{"formula": "3C-SiC (F-43m) with As on 3.12% of the C sites (1.5×10²¹ cm⁻³)", "case": "periodic array of neutral dopants, at the undoped r2SCAN lattice, no spin-orbit coupling", "xc": "TASK on r2SCAN geometries", "remark": "not checked against measurements", "dopant scattering potential for electrons (rms matrix element times cell volume, between states 1.44 Å⁻¹ apart and 0.00 eV from the band edge) [eV Å³]": 110}
{"formula": "polycrystalline MnP-type NiSi interconnect line with no liner", "case": "2:1 depth:width trench, 295 K, diffuse surface scattering, grain length = wire width", "xc": "r2SCAN + a Boltzmann-Landauer line model", "remark": "not checked against measurements; some of the line model's inputs missed their lab checks; the grain boundaries' resistance may not be converged; the grain boundaries' resistance may depend on the cell", "resistivity added by grain-boundary scattering (10 nm wide trench) [μΩ cm]": 21.4, "resistivity added by grain-boundary scattering (20 nm wide trench) [μΩ cm]": 10.7}
{"formula": "wurtzite-structure GaN with 16.7% of its cation sites occupied by La", "case": "0 GPa, Ga40La8N48 quasirandom supercell, single configuration", "xc": "r2SCAN+rVV10", "mean Bader charge of Ga [e]": 1.63, "mean Bader charge of La [e]": 1.85, "mean Bader charge of N [e]": -1.66}
{"formula": "MFM capacitor at V = 0 (film: Pca21 Hf0.5Zr0.5O2 (001), both electrodes: TiN (111) with Ti termination)", "case": "8 cation planes thick, ordered alloy, rock-salt TiN strained to fit the film, abrupt single-domain model, polarization counted from cubic fluorite, with 1/2 O added for each outermost cation at its top interface, polarized toward the top interface, at the interface that the polarization points away from", "xc": "r2SCAN+rVV10", "remark": "not checked against measurements", "distance from the film's outermost cations to the electrode's first plane [Å]": 2.77, "buckling of the electrode's first plane [Å]": 0.17, "Bader charge of the nearer half of the electrode [e/nm²]": 6.14, "mean Bader charge of the film's outermost O [e]": -1.40, "greatest height of the film's O beyond its outermost cations [Å]": 1.66}
{"formula": "gas-phase negative ion formation via e⁻ + GeH3I → GeH2I⁻ + H", "xc": "r2SCAN-D4//ωB97X-D3(BJ)", "remark": "not checked against measurements", "thermochemical threshold energy at 0 K [eV]": 0.86}
{"formula": "gas-phase dissociative electron attachment e⁻ + PCl2(NHtBu) → PCl(NHtBu)⁻ + Cl", "xc": "r2SCAN-D4//ωB97X-D3(BJ)", "remark": "not checked against measurements", "thermochemical threshold energy at 0 K [eV]": 2.30}
{"formula": "amorphous In-Ga-Zn oxide (In:Ga:Zn = 1:2:1)", "case": "Zn atom (bonded to 4 O at 1.92 to 2.06 Å), defect-free, quenched sample 1", "xc": "DFT-r2SCAN", "remark": "such values missed their lab check; a learned potential made the glass; the sign means little, as η is near 1", "quadrupole coupling C_Q of ⁶⁷Zn [MHz]": 19.2, "field-gradient asymmetry η": 0.93}
{"formula": "amorphous SiO2 surface bearing 4.1 OH groups per nm²", "case": "reaction O-H* + Sn(NMe2)4 → O-Sn(NMe2)3* + HNMe2 (first ligand exchange), slab model with a 1.45 nm² lateral cell", "xc": "ωB97M-V//r2SCAN+rVV10", "remark": "r2SCAN+rVV10 missed its lab check on barriers; no saddle was found; one patch of a glass that a learned potential made; the barrier from the intact adsorbed state is unknown", "overall barrier (largest rise from any state to a later one, desorption included) [eV]": 0.44}
{"formula": "reaction Sc(CH3CH(CH2)CH3)Cp2* → Sc(CH3C(CH2)CH3)Cp2* + H* on Al/Sc-terminated Al3Sc(111)", "xc": "harmonic transition-state theory on optB88-vdW//rev-vdW-DF2", "remark": "the same calculation in rev-vdW-DF2 missed its lab check on barriers; a pose with a barely broken bond is lower", "log10 of the forward rate constant in s⁻¹ (200 °C)": 9.1, "log10 of the forward rate constant in s⁻¹ (300 °C)": 10.0, "log10 of the forward rate constant in s⁻¹ (400 °C)": 10.6}
{"formula": "aqueous Si–C hydrolysis by H2O in SiC or SiCO modeled as a Si(OH)F2-CH2SiH3 cluster", "case": "neat H₂O, associative path, 3 added explicit H₂O", "xc": "ωB97M-V/C-PCM//B3LYP-D4", "remark": "this method missed its lab check", "Gibbs energy barrier at 25 °C (largest rise from the reactants or any minimum reached first) [kJ/mol]": 168.0, "log10 of the Eyring rate per bond in s⁻¹ (25 °C, in pure water)": -16.6}
{"formula": "the aqueous cleavage of the Si-Ge bond of SiHF2-GeH3 (a cluster model of SiGe) by HF", "case": "3 further explicit waters, etchant at 1 mol/L, associative path", "xc": "DLPNO-CCSD(T)/CBS//B3LYP-D4 plus ωB97M-V/SMD solvation", "remark": "this method missed its lab check", "Gibbs energy of the reactant complex relative to the separated reactants (25 °C) [kJ/mol]": 33.6, "Gibbs energy of the first intermediate relative to the separated reactants (adduct, 25 °C) [kJ/mol]": 25.6, "Gibbs energy of the second transition state relative to the separated reactants (Si-Ge breaks, 25 °C) [kJ/mol]": 70.8, "Gibbs energy of the second intermediate relative to the separated reactants (with the bond broken and a new group on the center, 25 °C) [kJ/mol]": 47.9, "Gibbs energy of the third transition state relative to the separated reactants (2 H transfers, 25 °C) [kJ/mol]": 61.5, "Gibbs energy of the product complex relative to the separated reactants (25 °C) [kJ/mol]": -74.3}
{"formula": "cleavage of the Ge–Ge bond in Ge(GeH3)2(OH)-GeH3 (Ge cluster model) by HF in aqueous solution", "case": "3 more waters included explicitly, 1 mol dm⁻³ etchant, proceeds directly with no adduct", "xc": "ωB97M-V/C-PCM//B3LYP-D4", "remark": "this method missed its lab check", "Gibbs energy of the reactant complex relative to the separated reactants (25 °C) [kJ/mol]": 20.5, "Gibbs energy of the first transition state relative to the separated reactants (Ge-F forms, Ge-Ge breaks and 2 H transfers, 25 °C) [kJ/mol]": 152.6, "Gibbs energy of the intermediate relative to the separated reactants (with the bond broken and a new group on the center, 25 °C) [kJ/mol]": 143.6, "Gibbs energy of the product complex relative to the separated reactants (25 °C) [kJ/mol]": 18.2}
{"formula": "W_Si in RhSi(011) (MnP type, Si termination, depth 1.4 Å)", "case": "indexed with b < a < c", "xc": "r2SCAN+rVV10 on rescaled rev-vdW-DF2 geometries", "remark": "the same calculation in rev-vdW-DF2 missed its lab check on pure metals; a whole plane shifted sideways, so it may depend on the slab's size; reference state: a whole plane shifted sideways, so it may depend on the slab's size", "segregation energy (from the like site 4.2 Å deep, negative if this site is favored) [eV]": -0.18}
{"formula": "reaction of adsorbed RuF5 with adsorbed AlH3 to form adsorbed AlH3F and RuF4 on Ru(0001)", "xc": "rev-vdW-DF2", "Ru-F distance in the transition state (breaking bond) [Å]": 2.15, "F-Al distance in the transition state (forming bond) [Å]": 3.12, "magnitude of the transition state's imaginary frequency (rigid slab) [cm-1]": 78, "net Bader charge on the adsorbate in the transition state [e]": -0.89, "zero-point correction to the forward barrier [eV]": -0.03}
{"formula": "4H-SiC", "sg": "P63mc", "case": "vacancy of C next to a vacancy of Si, 4H polytype, charge +1, spin 3/2, on the hexagonal site of C and the hexagonal site of Si, about C3v symmetry, nucleus: Si with 4 C at 1.84 to 1.90 Å, 1.84 Å from the atom with the most spin, mean of 6 alike", "xc": "PBEsol on HSE06 geometries", "remark": "a state with opposed spins is lower; not HSE06's ground state; not a gapped ground state in this method", "net spin on the atom (in its Voronoi cell) [electrons]": 0.017}
{"formula": "gas-phase reaction SnH3(NHtBu) → SnH2 + tBuNH2", "xc": "transition-state theory on CCSD(T)//PBE0-D3(BJ)", "remark": "not checked against measurements", "log10 of the high-pressure rate constant in s⁻¹ (200 °C)": -8.0, "log10 of the high-pressure rate constant in s⁻¹ (300 °C)": -4.3, "log10 of the high-pressure rate constant in s⁻¹ (400 °C)": -1.7}
{"formula": "extra Ti atom on the surface of free-standing pentagonal monolayer PdSe2", "xc": "rev-vdW-DF2", "most stable charge with Fermi level in mid gap [e]": 0.00}
{"formula": "gas-phase dissociative electron attachment e⁻ + SnCl(OEt) → SnCl + OEt⁻", "xc": "PBE0-D3(BJ)//ωB97X-D3(BJ)", "remark": "not checked against measurements", "thermochemical threshold energy at 0 K [eV]": 1.80}
{"formula": "gas-phase dissociation CuCp(N2)⁻ → Cu(N2) + Cp⁻", "xc": "ωB97M-V//ωB97X-D3(BJ)", "remark": "not checked against measurements; the ion is at best metastable; a ligand is only loosely held, with no true bond", "dissociation energy at 0 K [eV]": 1.41}
{"formula": "gaseous As(SiH3)3", "case": "name: tris(silyl)arsine", "xc": "CCSD(T)//ωB97X-D3(BJ)", "remark": "not checked against measurements", "vertical ionization energy [eV]": 9.35, "adiabatic ionization energy [eV]": 8.12, "adiabatic electron affinity [eV]": 0.03, "anion vertical detachment energy [eV]": 1.47}
{"formula": "atomic H adsorbed on fluorinated α-Al2O3(0001), with 5.1 terminal F and 5.1 bridging F per nm²", "case": "0.73 adsorbates per nm²", "xc": "r2SCAN+rVV10", "shortest nonbonded distance from adsorbate H to surface Al [Å]": 2.27}
{"formula": "monoclinic (P21/c) Hf0.5Zr0.5O2 with Be on 3.12% of the cation sites and compensating vacancies on 1.56% of the O sites", "case": "clamped to the polar phase's (111) plane at +2% biaxial strain, in its own lowest orientation, one quasi-random Zr16Hf15BeO63 cell", "xc": "r2SCAN+rVV10", "mean Born effective charge of Be [e]": 2.01, "mean Born effective charge of Hf [e]": 5.17, "mean Born effective charge of Zr [e]": 5.23, "mean Born effective charge of O [e]": -2.59}
{"formula": "Al(N(CH3)2)2F/Al3Ta(110) (Al-terminated)", "xc": "detailed balance with unit sticking on RPBE//rev-vdW-DF2", "remark": "the same calculation in rev-vdW-DF2 missed its lab check on binding energies", "log10 of the desorption rate constant in s⁻¹ (200 °C)": 3.0, "log10 of the desorption rate constant in s⁻¹ (300 °C)": 6.0, "log10 of the desorption rate constant in s⁻¹ (400 °C)": 8.0}
{"formula": "gaseous SiH(NMe2)", "case": "name: (dimethylamido)hydridosilicon", "xc": "r2SCAN-D4//ωB97X-D3(BJ)", "remark": "not checked against measurements", "vertical ionization energy [eV]": 8.16, "adiabatic ionization energy [eV]": 7.81}